Computed values

[PET-OMat-S (machine-learned potential)] orthorhombic cadmium phosphide (CdP2) [Pna2_1], bromine incorporated on the phosphorus sublattice (BrP) (site 2 of 2), 1 in every 16 substituted: substitution energy = 0.25 eV
[PET-MAD-S 1.6 (machine-learned potential)] tetragonal B1 C1 Pd1 Y1 [P4/nmm] (remark: without LO-TO splitting): top optical phonon = 1169 cm-1
[r2SCAN+D3(BJ)-ATM] orthorhombic barium calcium cadmium antimonide (BaCaCdSb2) [Cmc2_1], (100) facet, 7.1 Å thick film (remark: doubtful: it includes the strain energy of another functional's geometry): surface energy = 0.83 J/m2
[GW (G₀W₀@r2SCAN)] 6H-Ba4Ta2O9 [P6_3/m], manganese incorporated on the tantalum sublattice (MnTa), 1 in every 4 substituted: calculated gap between filled and empty levels = 1.753 eV
[PBEsol] CdIn2Se4 [I41/amd], Pb substituting for In, 1 in 8: calculated gap between filled and empty levels = 0.000 eV
[HSE06] Mo5Cr3N8 [P3m1]: density of states within about 0.4 eV of the Fermi level = 0.332 states/eV per atom
[mBEEF] (100) tetragonal intermetallic LaPtPdGa2 surface [P4/nmm], 8.6 Å thick film: work function = 4.02 eV
[HSE06] (110) tetragonal intermetallic Ti2Ga3 surface [P4/m], 17.6 Å thick film: density of states within about 0.2 eV of the Fermi level = 0.445 states/eV per atom
[r2SCAN] (001) monoclinic Ga4 O8 Si1 surface [C2/m], 22.6 Å thick film: surface energy = 1.62 J/m2
[r2SCAN] alpha-CuGaO2: onset of strong absorption (10 per μm) = 2.912 eV, reflectance at 589 nm = 18.57 %, refractive index at 589 nm = 2.515, extinction coefficient at 589 nm = 0.001, refractive index at 193 nm = 1.937, extinction coefficient at 193 nm = 0.738
[HSE06] trigonal rubidium potassium niobium oxide (Rb2KNb3O9) [P3m1]: volume = 13.4 Å³/atom
[HSE06] monoclinic potassium lithium hafnium selenide (K2Li2HfSe4) [C2/m]: calculated smallest direct gap = 1.892 eV
[HSE06] (110) rutile VO2 surface [P4_2/mnm], 12.8 Å thick film (remark: doubtful): calculated band gap = 0.70 eV; vs lab value: bulk VO2 (phase not stated): band gap 0.67 eV (semiconducting state, below transition)
[optB88-vdW] titanium molybdenum carbide (TiMoC), (11-20) surface slab, roughly 8 Å in thickness, outermost Ti sites occupied by Hf: work function = 3.35 eV
[PET-OMat-S (machine-learned potential)] orthorhombic niobium nickel silicide (NbNiSi) [Pnma], (001) facet, 3.5 Å thick film: surface energy = 2.26 J/m2
[HSE06+D3(BJ)] H4CdCN2OCl2 [P-1], Se substituting for Cl (2-fold site), 1 in 8: substitution energy = 2.91 eV
[PBEsol] monoclinic ordered Hg0.6Zn0.4Te [C2], silver incorporated on the mercury sublattice (AgHg) (site 2 of 2), 1 in every 9 substituted: substitution energy = 0.57 eV
[MS2] tetragonal Se1 Si2 Te1 Zr2 [P4mm]: density of states within about 0.4 eV of the Fermi level = 0.185 states/eV per atom
[r2SCAN] monoclinic sodium lanthanum bismuth telluride (Na2LaBiTe4) [P2/m], neutral bismuth self-interstitial (Bi_i), 32 atoms per supercell: largest shift of a host atom = 1.363 Å
[PET-OMat-S (machine-learned potential)] cubic intermetallic HfCoNiGa [F-43m]: lowest optical phonon at the zone centre (negative if imaginary) = 146.2 cm⁻¹
[HISS] (10-10) hexagonal intermetallic Ni5Al surface [P-62m], 14.9 Å thick film (remark: doubtful: it includes the strain energy of another functional's geometry): surface energy = 0.86 J/m2
[PET-OMat-S (machine-learned potential)] orthorhombic intermetallic Sc4FeCu3 [Pmmm]: volume = 16.7 Å³/atom
[optB88-vdW] triclinic intermetallic Ta3W3Mo2 [P-1], neutral molybdenum antisite on the tantalum site (MoTa) (next to 2 Mo and 6 W), 32 atoms per supercell: density of states within about 0.4 eV of the Fermi level = 0.493 states/eV per atom
[r2SCAN] tetragonal intermetallic TiAgZn6 [P4/mmm], scandium incorporated on the titanium sublattice (ScTi), 1 in every 4 substituted: density of states within about 0.4 eV of the Fermi level = 0.338 states/eV per atom